DFT results

## HfVSi (space group Pnma, #62)
r2SCAN results
field gradient Vzz (Hf): 5.99 ×10²¹ V/m²
field gradient's asymmetry (Hf): 0.50
quadrupole coupling size (Hf): 488 MHz
highest NQR line (Hf): 102 MHz
field gradient Vzz (V): -2.33 ×10²¹ V/m²
field gradient's asymmetry (V): 0.69

## KVHSe₂O₇ (space group P2₁/m, #11)
r²SCAN+U results
mean spins with what they induce (V): 1 μB

## V₂MoIr (space group P4/mmm, #123)
r2SCAN results
formation energy: -0.37 eV per atom

## ordered YGa₀.₅Al₁.₅ (space group Pmm2, #25)
r2SCAN results
wavelength (dip in reflectance): 670 nm
reflectance (dip in reflectance): 51 %